CrS2 (space group Pa-3) by HISS (remark: doubtful) → calculated E_gap 0.42 eV
ordered Sn0.5Ge0.5 (space group #36) by HSE06 → calculated E_gap 0.00 eV
ordered Cd0.25Hg0.25Zn0.5Te (space group #156) by PBEsol → calculated E_gap 0.28 eV
La2NbAsO8 (space group #119) by HSE06 → calculated E_gap 6.01 eV
K2HSI (space group P21/m) by HSE06 → calculated E_gap 4.61 eV
ordered Mg0.25Cd0.25Zn0.5S (space group #38) by HSE06 → calculated E_gap 3.04 eV
W3Li2 (space group #139) by r2SCAN+D3(BJ) → calculated E_gap 0.00 eV
ZrTaP (space group #189) by HSE06 → calculated E_gap 0.00 eV
NiWF6 (space group #148) by BEEF-vdW → calculated E_gap 0.18 eV
TiNbO4 (space group #119), -1% strain applied along the [001] axis by r2SCAN → calculated E_gap 0.00 eV
2H-tungsten diselenide, under biaxial strain of +1.5% in the (0001) plane by LDA → calculated E_gap 0.90 eV; vs expt.: WSe2 (P63/mmc): band gap 1.2 eV (n-type)
RbInS2 (space group R-3m) by HSE06 → calculated E_gap 2.82 eV
Pd4AuIn (space group #12), at p = 9 GPa by HSE06 → calculated E_gap 0.00 eV
MgHgS2 (space group P-4m2), at 4 GPa by GW (G0W0 from PBE) → calculated E_gap 2.23 eV
Ba2SrH3O3Br3 (space group R3), +2% uniaxial strain along [11-20], other dimensions held by HSE06 → calculated E_gap 5.44 eV
LaPt2Al2B (space group P4/mmm) by HISS → calculated E_gap 0.00 eV